[PW91] Co3PtPd2O6 (C2/m, no. 12), P = 2.5 GPa: DOS near EF (about ±0.4 eV) = 0.353 states/eV per atom
[PBEsol] ordered Hf0.5Zr0.5N (P4/nmm, no. 129), -3.6% biaxial strain parallel to (110): DOS near EF (about ±0.4 eV) = 0.285 states/eV per atom, strain energy = 71.93 meV/atom, mean in-plane stress σ∥ (positive = tensile) = -30.55 GPa
[r²SCAN] Ti3C2Si MAX phase, +2.4% biaxial strain parallel to (0001): DOS near EF (about ±0.4 eV) = 0.300 states/eV per atom
[LAK] Hf5Ga3 (P63/mcm): DOS near EF (about ±0.4 eV) = 0.588 states/eV per atom
[GFN1-xTB (tight binding)] PtMoS4 (P-3m1, no. 164), -2% uniaxial strain parallel to [0001]: DOS near EF (about ±0.4 eV) = 0.402 states/eV per atom
[vdW-DF-cx] ordered Zr0.5Ti0.5Si2 (C2/m, no. 12), (100) plane strained biaxially by +1.6%, remaining dimensions unchanged: DOS near EF (about ±0.4 eV) = 0.284 states/eV per atom
[WC] Ni7Ge2Si2 (P3m1, no. 156): DOS near EF (about ±0.4 eV) = 0.512 states/eV per atom
[LAK] Al3S4 (Fd-3m): DOS near EF (about ±0.4 eV) = 0.225 states/eV per atom
[PBEsol] CoNiSi4 (P4/nmm): DOS near EF (about ±0.4 eV) = 0.202 states/eV per atom
[PBE] Ti2ZrHf3N6 (Pm, no. 6): DOS near EF (about ±0.4 eV) = 0.372 states/eV per atom
[LDA] VMo3S2Te6 (Pmm2, no. 25), -3% biaxial strain parallel to (010) (remark: doubtful): DOS near EF (about ±0.4 eV) = 0.333 states/eV per atom
[LDA] AlPN2 (P3m1, no. 156): DOS near EF (about ±0.4 eV) = 0.249 states/eV per atom
[RPBE] Te2MoO9 (P4/mmm): DOS near EF (about ±0.4 eV) = 0.168 states/eV per atom
[PBE+D3(BJ)] SnGeGaSb3Te8 (Pm, no. 6): DOS near EF (about ±0.4 eV) = 0.400 states/eV per atom
[BLYP] MnCuOS (Pm, no. 6): DOS near EF (about ±0.4 eV) = 0.325 states/eV per atom, max. atomic spin moment ms = 3.729 Bohr magnetons
[LDA] SnZn8SiGe2 (I4/mmm, no. 139): DOS near EF (about ±0.4 eV) = 0.223 states/eV per atom, C11 = 95.99 GPa, C12 = 61.69 GPa, C13 = 77.15 GPa, C33 = 76.77 GPa, C44 = 33.53 GPa
[PBE] NbTaTiN3 (C2, no. 5): DOS near EF (about ±0.4 eV) = 0.416 states/eV per atom
[PBE] Nb4TaZrN6 (P3m1, no. 156), P = 5 GPa: DOS near EF (about ±0.4 eV) = 0.441 states/eV per atom
[PBE] inverse spinel Fe3O4, +2.4% uniaxial strain parallel to [111] (remark: not the ground state): DOS near EF (about ±0.4 eV) = 0.945 states/eV per atom, spin polarisation near the Fermi level = -33.65 %, max. atomic spin moment ms = 3.903 Bohr magnetons, strain energy = 3.033 meV/atom, σ (uniaxial, tension positive) = 4.060 GPa; vs experiment: unstrained Fe3O4 (Fd-3m): ordered moment 3.7 μB (powder, for Fe, 298 K, B (octahedral) site, room temperature uncertain)
[SCAN] SnSi11 (C222, no. 21): DOS near EF (about ±0.4 eV) = 0.343 states/eV per atom
[PBEsol] TaNb3C4 (Pmm2), +3.6% biaxial strain in the (100) plane, other dimensions held: DOS near EF (about ±0.4 eV) = 0.243 states/eV per atom, strain energy = 66.42 meV/atom, mean in-plane stress σ∥ (positive = tensile) = 24.07 GPa
[PBE+D3(BJ)] Mo3NbS8 (Pmm2, no. 25), +2.4% biaxial strain parallel to (010): DOS near EF (about ±0.4 eV) = 0.233 states/eV per atom, strain energy = 15.43 meV/atom, mean in-plane stress σ∥ (positive = tensile) = 5.909 GPa
[r²SCAN] VIr2NbO8 (Pm) (remark: doubtful: the average over energy may be far from the value at the Fermi level itself, and can even change the other way): DOS near EF (about ±0.4 eV) = 0.357 states/eV per atom
[r²SCAN] Sn8Cu5Au3 (P-3m1, no. 164): DOS near EF (about ±0.4 eV) = 0.328 states/eV per atom